Q: What does r2SCAN+rVV10 give for BaAuTe2 (space group I-42d)?
A: The imaginary part of the interband dielectric function at 3 eV is 6.6 and the imaginary part of the interband dielectric function at 5 eV is 7.7.